In₃P₂Sb (#44) by PBE+D3(BJ) → incompressibility 55 GPa